Formula	Space group	Method	Remark	ΔE_f [eV per atom]	experimental value
CsRbNa₂Zn₂S₄	C2, No. 5	PET-OMAD-S (machine-learned potential)	-	-1.0	-
Au₂In	Cmc2₁, No. 36	DFT-PBEsol	-	-0.2	-
Ga₃Al₅As₆Sb₂	R3m, No. 160	r2SCAN+SOC	-	-0.4	-
Be₃N₂	P6₃/mmc, No. 194	BLYP	doubtful: it includes the strain energy of another functional's geometry	-1.2	formation enthalpy -571.1 kJ/mol (hexagonal, 298.15 K)
Zr₂TaS₆	C2/m, No. 12	r2SCAN+D3(BJ)	-	-1.6	-
CoCu₂	I4/mmm, No. 139	DFT-PBEsol	-	0.1	-
AgCuS₆	C2/m, No. 12	HSE06+D3(BJ)	doubtful: it includes the strain energy of another functional's geometry	-0.1	-
Nb₃Ru₄Al	P4/mmm, No. 123	hybrid DFT (HSE06)	doubtful: it includes the strain energy of another functional's geometry	-0.6	-